At the DFT (r2SCAN) level, SnBaF₆ in R-3m, #166 ([11-20] axis strained uniaxially by +1%) shows a mean transverse strain of -0.272 %.